Simulation summary

Task: estimate the optB86b-vdW on r²SCAN geometries result for interstitial Ir in CoSi2 in Fm-3m (remark: not checked against measurements; it pushes an atom of Co off its site).
Answer: dissolution energy of Ir, referenced to bulk Ir -0.50 eV

Task: estimate the r²SCAN on r²SCAN+rVV10 geometries result for one triplet O2 molecule in a-Ga2O3 (most favorable site in one cell, center to nearest glass atom 0.79 Å before insertion, shortest contact after insertion 2.45 Å for O–O) (remark: not checked against measurements; a learned potential made the glass; bonds of the glass change; the search can miss sites where the gas takes an electron or reacts).
Answer: insertion energy (from the gas phase, negative when bound) 0.92 eV

Task: estimate the DD-r²SCAN + one-dimensional multiphonon theory with HSE06 coupling result for ruthenium in an interstitial position in 4H-SiC in P63mc (net magnetization 0 μB (q = +2), 1 μB (q = +1)) (remark: the carrier changes its orbital on the way; from an extrapolated curve; other routes probably dominate; such values missed their lab check badly, and real capture can be far faster).
Answer: direct non-radiative multiphonon capture cross-section for electrons at room temperature, defect initially in charge state +2 3.3e-17 cm²

Task: estimate the RPBE on rescaled rev-vdW-DF2 geometries result for Ni(111) (FM state) with Pd on one Ni site 4.0 Å deep (remark: the same calculation in rev-vdW-DF2 missed its lab check on pure metals).
Answer: substitution energy of Pd for Ni relative to solid Pd and ferromagnetic bulk Ni 0.22 eV

Q: What does r²SCAN with semicore states give for a Ga atom (bonded to 4 O at 1.84 to 1.86 Å) in gallium zinc oxide (amorphous, 5 Ga per 1 Zn) (quenched, defect-free, sample ID 7) (remark: such values missed their lab check; a learned potential made the glass)?
A: The gallium-71 quadrupolar coupling C_Q is -20.1 MHz.

Task: estimate the transition-state theory with Eckart tunneling on PW6B95-D3(BJ)//ωB97X-D3(BJ) result for the reaction of Co(CH2CHCH2)(CO)3 with H2O2 to form Co(OOH)(CO)3 and CH3CHCH2 in the gas phase (remark: the same calculation in ωB97M-V missed its lab check on rates; needs a change of spin, so may be far slower; another path, which needs no crossing of spins, may set the rate).
Answer: log10 of the triplet-channel high-pressure limiting rate coefficient in cm³ molecule⁻¹ s⁻¹ at 100 °C -25.0, log10 of the triplet-channel high-pressure limiting rate coefficient in cm³ molecule⁻¹ s⁻¹ at 200 °C -22.4, log10 of the triplet-channel high-pressure limiting rate coefficient in cm³ molecule⁻¹ s⁻¹ at 300 °C -20.6 and log10 of the triplet-channel high-pressure limiting rate coefficient in cm³ molecule⁻¹ s⁻¹ at 400 °C -19.3

Q: What does r2SCAN give for Al diffusion along the Σ3 (111)[1-10] symmetric tilt grain boundary in fcc Ir (remark: this method missed its lab check)?
A: The relative energy of substitutional Al, referenced to the most stable Al state there is 0.00 eV and the ΔE(Al_Ir–V_Ir) vs. the lowest-energy Al configuration there is 1.20 eV.

Q: What does DD-RSH-CAM give for zinc in an interstitial position in GaAl3P4 in P-43m (alloy with an ordered atomic arrangement) (remark: the guest may have taken a host atom's site)?
A: The nearest-neighbour Zn–P distance, charge state 0 is 2.26 Å.